Calculated properties

CrB2 (R-3m) | PBEsol, quasi-harmonic to first order | mean linear thermal expansion at 300 K by PBEsol: 5.1 10⁻⁶/K | mean linear thermal expansion from 300 to 1000 K by PBEsol: 7.1 10⁻⁶/K | mean Grüneisen parameter at 300 K by PBEsol: 1.34 | thermal pressure coefficient at 300 K by PBEsol: 4.39 MPa/K; vs measured: CrB2 (AlB2 type, P6/mmm): linear thermal expansion coefficient = 11 10⁻⁶/K